DFT results

PBEsol ΔSCF on HSE06 geometries run on SiO₂/Si(001) under 1.5% biaxial compressive strain, Si atom (bonded to 4 O at 1.61 to 1.62 Å; bonded to the added O; 4.7 Å into the amorphous SiO2 from the interface) at interstitial O (charge -1; spin moment 1 μB; 4.1 Å into the amorphous SiO2 from the interface) in a stack (remark: atoms' shifts narrowly missed their lab check; one small model of the interface; includes a wider rearrangement of the stack; atoms move off their sites; a lower structure may be missing; the frozen core made Si's shifts 12% too large in test molecules) finished: Si 2p ΔBE, final-state part (with defect minus without, same atom) = 0.09 eV